We ran DFT-r2SCAN on Gd₃BiO₃ (No. 12) and found that its crystal density is 8.81 g/cm^3, its formation energy with respect to competing phases is 8 meV atom⁻¹ and its E_coh is 6.23 eV atom⁻¹. We ran DFT-r2SCAN on PtTe5 (P2/m) and found that its crystal density is 7.65 g/cm^3, its formation energy with respect to competing phases is 43 meV atom⁻¹, its E_coh is 3.01 eV atom⁻¹ and its density of states at the Fermi level is 0.23 per eV per atom. We ran DFT-r2SCAN on AgZn₂GaS₄ (No. 121) and found that its crystal density is 4.42 g/cm^3, its formation energy with respect to competing phases is 10 meV atom⁻¹ and its E_coh is 3.34 eV atom⁻¹. When Cu₂SeBr (No. 122) is calculated with HSE06+D3, the crystal density is 5.62 g/cm^3 and the formation energy with respect to competing phases is 111 meV atom⁻¹. When Ni₂HfSi (No. 62) is calculated with DFT-r2SCAN, the crystal density is 10.10 g/cm^3, the formation energy with respect to competing phases is 47 meV atom⁻¹, the E_coh is 5.86 eV atom⁻¹ and the density of states at the Fermi level is 0.45 per eV per atom. When FeV₂S₄ (No. 12) is calculated with DFT-r2SCAN, the crystal density is 4.08 g/cm^3, the formation energy with respect to competing phases is 27 meV atom⁻¹, the E_coh is 4.70 eV atom⁻¹ and the density of states at the Fermi level is 0.11 per eV per atom. When K₂PtTe₂ (No. 71) is calculated with DFT-r2SCAN, the crystal density is 5.38 g/cm^3, the formation energy with respect to competing phases is -45 meV atom⁻¹ and the E_coh is 3.35 eV atom⁻¹. When AlSiS (No. 166) is calculated with r²SCAN+rVV10, the crystal density is 2.25 g/cm^3, the formation energy with respect to competing phases is 24 meV atom⁻¹ and the E_coh is 4.56 eV atom⁻¹. We ran r²SCAN+rVV10 on Sr₂Ta₅O₉ (No. 123) and found that its crystal density is 9.94 g/cm^3, its formation energy with respect to competing phases is 32 meV atom⁻¹, its E_coh is 7.32 eV atom⁻¹ and its density of states at the Fermi level is 0.13 per eV per atom. When Y₂CSe (No. 166) is calculated with r²SCAN+rVV10, the crystal density is 5.57 g/cm^3, the formation energy with respect to competing phases is -50 meV atom⁻¹ and the E_coh is 6.21 eV atom⁻¹. In the lab, Ba2InSbO6 (tetragonal) shows a density of 7.33 g/cm³. We ran DFT-r2SCAN on Ba₂InSbO₆ (No. 164) (nonmagnetic calculation) and found that its crystal density is 6.81 g/cm^3 and its E_coh is 4.98 eV atom⁻¹. In the lab, Sr2TiO4 (I4/mmm) shows a density of 4.7 g/cm³. We ran r²SCAN+rVV10 on Ruddlesden-Popper strontium orthotitanate (No. 139) and found that its crystal density is 5.06 g/cm^3, its formation energy with respect to competing phases is -10 meV atom⁻¹ and its E_coh is 6.29 eV atom⁻¹. We ran DFT-PBEsol on Mg₃Nb₆O₁₁ (No. 164) and found that its crystal density is 5.72 g/cm^3 and its formation energy with respect to competing phases is 18 meV atom⁻¹. We ran DFT-r2SCAN on Nb15MoB16 (Cmm2) and found that its crystal density is 7.61 g/cm^3, its formation energy with respect to competing phases is 0 meV atom⁻¹, its E_coh is 7.12 eV atom⁻¹ and its density of states at the Fermi level is 0.26 per eV per atom. We ran r²SCAN+rVV10 on Sm₂O₂Te (No. 139) and found that its crystal density is 7.59 g/cm^3 and its formation energy with respect to competing phases is -171 meV atom⁻¹. We ran DFT-r2SCAN on Sc₄GaS₃ (No. 139) and found that its crystal density is 3.87 g/cm^3, its formation energy with respect to competing phases is 23 meV atom⁻¹, its E_coh is 5.23 eV atom⁻¹ and its density of states at the Fermi level is 0.25 per eV per atom. When Ba₃Y₂O₆ (No. 139) is calculated with r²SCAN+rVV10, the crystal density is 5.61 g/cm^3, the formation energy with respect to competing phases is 57 meV atom⁻¹ and the E_coh is 6.25 eV atom⁻¹. When Sr₂Pd₂Si (No. 15) is calculated with r²SCAN+rVV10, the crystal density is 5.99 g/cm^3, the formation energy with respect to competing phases is 50 meV atom⁻¹, the E_coh is 4.21 eV atom⁻¹ and the density of states at the Fermi level is 0.55 per eV per atom. When Ba₃ZrRu₂O₉ (No. 194) is calculated with DFT-r2SCAN, the crystal density is 6.77 g/cm^3, the formation energy with respect to competing phases is 6 meV atom⁻¹, the E_coh is 5.90 eV atom⁻¹ and the density of states at the Fermi level is 0.28 per eV per atom. Experiment gives Zn2SnO4 (spinel, Fd-3m) a density of 6.393 g/cm³ (X-ray density). We ran DFT-r2SCAN on inverse spinel Zn2SnO4 (Imma) and found that its crystal density is 6.40 g/cm^3, its formation energy with respect to competing phases is 17 meV atom⁻¹ and its E_coh is 4.19 eV atom⁻¹. When SrZn2As2 (P-3m1) is calculated with DFT-r2SCAN, the crystal density is 5.47 g/cm^3, the formation energy with respect to competing phases is -91 meV atom⁻¹ and the E_coh is 2.90 eV atom⁻¹. When ordered ZnSe₀.₂₅S₀.₇₅ (No. 160) is calculated with r²SCAN+rVV10, the crystal density is 4.51 g/cm^3, the formation energy with respect to competing phases is 9 meV atom⁻¹ and the E_coh is 3.26 eV atom⁻¹. We ran DFT-r2SCAN on HfTiSb (No. 62) and found that its crystal density is 9.55 g/cm^3, its formation energy with respect to competing phases is -38 meV atom⁻¹, its E_coh is 5.12 eV atom⁻¹ and its density of states at the Fermi level is 0.55 per eV per atom. Experimentally, Li2HfO3 (Cc) has a density of 6.54 g/cm³ (directly measured, not X-ray density). We ran r²SCAN+rVV10 on lithium hafnate (No. 12) and found that its crystal density is 6.35 g/cm^3, its formation energy with respect to competing phases is 11 meV atom⁻¹ and its E_coh is 6.13 eV atom⁻¹. In the lab, ZrW2O8 (cubic, P213) shows a density of 5210 kg/m³. We ran DFT-r2SCAN on zirconium tungstate (No. 15) and found that its crystal density is 6.84 g/cm^3, its formation energy with respect to competing phases is 30 meV atom⁻¹ and its E_coh is 6.70 eV atom⁻¹. We ran r²SCAN+rVV10 on ScCuGe (P-62m) and found that its crystal density is 6.29 g/cm^3, its formation energy with respect to competing phases is -63 meV atom⁻¹, its E_coh is 4.86 eV atom⁻¹ and its density of states at the Fermi level is 0.15 per eV per atom. We ran DFT-r2SCAN on KSr₂ScSi₂O₈ (No. 164) and found that its crystal density is 3.89 g/cm^3, its formation energy with respect to competing phases is 15 meV atom⁻¹ and its E_coh is 6.12 eV atom⁻¹. We ran DFT-r2SCAN on Ni₂Te₃O₈ (No. 15) and found that its crystal density is 5.70 g/cm^3, its formation energy with respect to competing phases is -19 meV atom⁻¹ and its E_coh is 4.12 eV atom⁻¹. When SrMo₂O₄(AsO₄)₂ (No. 14) is calculated with DFT-r2SCAN, the crystal density is 4.33 g/cm^3, the formation energy with respect to competing phases is 23 meV atom⁻¹ and the E_coh is 5.09 eV atom⁻¹. When Hf4ZnN2 (R-3m) is calculated with DFT-r2SCAN, the crystal density is 12.41 g/cm^3, the formation energy with respect to competing phases is 61 meV atom⁻¹, the E_coh is 6.40 eV atom⁻¹ and the density of states at the Fermi level is 0.45 per eV per atom. We ran DFT-r2SCAN on BaRh₂P₂ (No. 139) and found that its crystal density is 6.79 g/cm^3, its formation energy with respect to competing phases is -96 meV atom⁻¹, its E_coh is 5.03 eV atom⁻¹ and its density of states at the Fermi level is 0.65 per eV per atom. Measurements on HfP2 (Pnma) find a density of 8.165 g/cm³ (X-ray). We ran DFT-r2SCAN on hafnium diphosphide (No. 62) and found that its crystal density is 8.12 g/cm^3, its formation energy with respect to competing phases is 6 meV atom⁻¹, its E_coh is 5.43 eV atom⁻¹ and its density of states at the Fermi level is 0.11 per eV per atom.